crystal  system  functional  remark  result
bare W(110) versus amorphous Si3N4 with surface densities of 4.3 nm⁻² NH2 and 4.3 nm⁻² NH  initial uptake of bis(ethylbenzene)molybdenum after the inhibitor acetic acid (100 Pa; a layer with a one-molecule gap in each cell wherever it stays), p_precursor = 10 Pa  transition-state theory on optB88-vdW//r²SCAN+rVV10 (no better than guessing on published processes)  r2SCAN+rVV10 missed its lab check on sticking probabilities; first steps on ideal surfaces, not a film's selectivity; one patch of a glass that a learned potential made; the slab has a lower form; this approach missed its lab check on selectivity; uptake on Si3N4 is rough; uptake on W(110) is rough  log10 of the W(110)/Si3N4 uptake rate ratio at 250 °C -6.1; log10 of the W(110)/Si3N4 uptake rate ratio at 350 °C -5.1
bare W(110) surface  surface W atom (bonded to 10 W, and to F of the adsorbate; 0.1 Å above the adsorbate-free surface's top heavy atom; one of 3 alike) beside intact adsorbed HfF4, adsorbed at an areal density of 0.88/nm²  r²SCAN ΔSCF on r²SCAN+rVV10 geometries  its lab check passed, but had no case like this  Fermi-referenced W 4f7/2 XPS binding energy calibrated to a single measured peak 31.51 eV; W 4f7/2 binding energy shift relative to the substrate peak 0.12 eV; initial-state part of BE(W 4f7/2) − BE(substrate W 4f7/2) 0.29 eV; relaxation contribution to the W 4f7/2 chemical shift with respect to the substrate peak -0.17 eV
sublimation Zn4(C6H10NO2)4(Me)4(s) → Zn4(C6H10NO2)4(Me)4(g) (C6H10NO2 has SMILES O=C([O-])N1CCCCC1)  molecular crystal, space group P42/n, Z = 2 in the primitive cell  rev-vdW-DF2  this method missed its lab check on differences between like compounds; this functional's sublimation energies depend on the pseudopotentials  static sublimation energy without vibrational contributions 199.6 kJ/mol; approximate solid-to-gas enthalpy change at 298 K (static energy change − 2RT) 194.7 kJ/mol; E(unrelaxed isolated molecule) − E(crystal per molecule) 223.9 kJ/mol; ΔE_intra (crystal conformation → relaxed gas-phase conformation) -24.2 kJ/mol
single ruthenium atom adsorbed on the aluminum-terminated (210) face of RuAl in the CsCl structure  lowest-energy termination, no surface reconstruction  RPBE  the same calculation in r2SCAN missed its lab check on pure metals' adatoms; its lowest form is Ru on Al's site plus Al adatom; uses lower magnetic states in which it wasn't relaxed  activation energy for migration along [001] 0.77 eV; diffusion activation energy parallel to [001], including the defect formation energy, for the stoichiometric crystal at 300 °C 2.01 eV; ETS − E(lowest metastable state) on the migration path along [001] 0.77 eV